Calculated properties

[r2SCAN+rVV10] hexagonal BaTaSe₃ (P6₃/mmc, No. 194): B0 = 53 GPa
[r2SCAN+rVV10] antiperovskite Ti₃InN: G-modulus = 66 GPa, elastic modulus = 174 GPa
[r2SCAN, against HSE06's band edges] orthorhombic Bi₂O₂S (Pnnm, No. 58), Coᵢ center: deepest defect energy level (above the VBM or below the CBM, whichever is closer) = 0.76 eV
[DFT-r2SCAN] rhombohedral AlTa₁₁N₁₂(101̄0) slab (R32, No. 155): surface formation energy = 2.71 J/m²
[r2SCAN+rVV10] trigonal NiMo₂S₄ (P3̄m1, No. 164): E_exf = 25.6 meV Å⁻²
[RPBE] hexagonal Ti₆GaSi(202̄1) slab (P6̄m2, No. 187) (remark: on the Ti3Ga side of (20−21)): RPBE energy barrier for dissociative chemisorption of N₂(g) = 0.00 eV
[r2SCAN+rVV10] Nb2Se (P4/nmm): magnetization M = 0.00 μB/atom
[r2SCAN+rVV10] orthorhombic Hf₃Se (Cmcm, No. 63): magnetization M = 0.00 μB/atom
[DFT-r2SCAN] Mg4Ag3Sn (R-3m): volume = 19.3 Å³/atom
[r2SCAN+rVV10] 2H-MoSeS(112̄0) slab (P6₃mc, No. 186): surface formation energy = 1.54 J/m²
[DFT-r2SCAN] cubic Ba(100) slab (Im3̄m, No. 229): electron work function = 2.30 eV; vs experiment: Ba (Im-3m): work function 2.5 eV (approximate value, photoelectric)
[r2SCAN+D4] tetragonal Ta₅Se₂ (I4/mmm, No. 139): volume = 19.0 Å³/atom
[DFT-r2SCAN] Li3LaPd2 (P6/mmm): magnetization M = 0.00 μB/atom
[DFT-r2SCAN] Zr15TiO32 (P1), no spin: mass density = 5.70 g/cm3, cohesive energy of the solid = 7.48 eV atom⁻¹
[DFT-r2SCAN] KBaVO4 (Pnma): theoretical Eg = 4.41 eV
[derived from HSE06, and from the study of doping limits (r2SCAN+rVV10, against HSE06's band edges)] olivine-type Mg₂GeSe₄: width of the Fermi-level window between the doping limits = 1.93 eV
[DFT-r2SCAN] orthorhombic Ca₂Pd₅Cu₅ (Pmmm, No. 47): particle elongation (Gibbs–Wulff construction) = 1.08, flatness of the equilibrium crystal habit = 1.01, weighted surface energy of the Wulff shape = 1.40 J/m², formation energy at a particle size of 5 nm = -0.201 eV atom⁻¹, Wadell sphericity of the Wulff polyhedron = 0.97
[DFT-r2SCAN] tetragonal Ca₂CoSi₂O₇ (P4̄2₁m, No. 113): mass density = 3.34 g/cm3, energy relative to competing phases = 38 meV atom⁻¹, cohesive energy of the solid = 6.07 eV atom⁻¹
[DFT-r2SCAN] cubic Zr₄Pd₂N(100) slab (Fd3̄m, No. 227): surface formation energy = 2.06 J/m²
[DFT-r2SCAN] orthorhombic La₂ZrO₅(013) slab (Pnma, No. 62): surface formation energy = 0.96 J/m²
[r2SCAN+rVV10] rhombohedral Sb₈Te₉ (R3̄m, No. 166): mass density = 6.35 g/cm3, energy relative to competing phases = 1 meV atom⁻¹, cohesive energy of the solid = 2.73 eV atom⁻¹, Fermi-level density of states = 0.01 per eV per atom
[r2SCAN+rVV10] cinnabar-type HgTe: magnetization M = 0.00 μB/atom
[DFT-r2SCAN] orthorhombic Ti₄Zn₃Ga (Pmmm, No. 47): maximum atomic magnetic moment μ_max = 0.82 μB, saturation magnetization = 0.00 T, absolute DOS spin polarization at EF = 0.00 %, min(E_non-FM) − EFM = -8 meV per magnetic atom
[DFT-r2SCAN] monoclinic BaLa₂(Te₃O₈)(TeO₃)₂ (C2/c, No. 15): magnetization M = 0.00 μB/atom
[DFT-r2SCAN] rhombohedral Mg₂Ti₅C₃ (R3̄m, No. 166): formation enthalpy = -0.65 eV atom⁻¹
[DFT-HSE06] cubic AcGaO₃ (Pm3̄m, No. 221): theoretical smallest direct gap = 5.04 eV, theoretical band gap with SOC = 4.88 eV
[DFT-r2SCAN] monoclinic Ca₃Ga₂Ge₄O₁₄(201̄) slab (C2, No. 5): surface formation energy = 1.11 J/m²
[DFT-r2SCAN] Th4Ge3N2 (C2/m): magnetization M = 0.00 μB/atom
[HSE06 with spin-orbit coupling where it matters, over all directions] Zn2GeSiN4 (P21): electron effective mass = 0.29 m_e
[the study of doping limits (r2SCAN+rVV10, against HSE06's band edges)] rhombohedral NaCSO₃F₃ (R3̄, No. 148): n-type doping limit (E_CBM − EF) = 4.84 eV
[DFT-r2SCAN] Ti6InBi (Amm2): G-modulus = 41 GPa, elastic modulus = 107 GPa
[DFT-r2SCAN] orthorhombic Ti₃ON (Imm2, No. 44): G-modulus = 91 GPa, elastic modulus = 238 GPa